Simulation summary

r2SCAN predicts that MgTi2Pt2 (space group P4/mbm, no. 127) has a calculated bandgap of 0.00 eV.
HSE06 gives the (100) surface of LiBaBi (space group P4/nmm) (12.4 Å film) a calculated bandgap of 1.19 eV.
HSEsol predicts that the (100) surface of V4Pd (space group Fmmm) (7.7 Å film) has a calculated bandgap of 0.00 eV.
HSE06+D3(BJ) gives Ag2Au2As3PO8 (space group Pm, no. 6) a calculated bandgap of 1.10 eV.
GW (G0W0 from r2SCAN) predicts that Ba2CaS3 (space group Immm, no. 71) has a calculated bandgap of 3.69 eV.
vdW-DF-C09 gives a (100) slab of MoNi5 (space group Cmmm, no. 65) (7.1 Å thick film) a calculated bandgap of 0.00 eV.
HSE06 predicts that MoPtPdNi (space group P4mm, no. 99) has a calculated bandgap of 0.00 eV.
HSE06 predicts that a (100) slab of GaAlBAs3 (space group Imm2, no. 44) (5.6 Å thick film) has a calculated bandgap of 0.00 eV.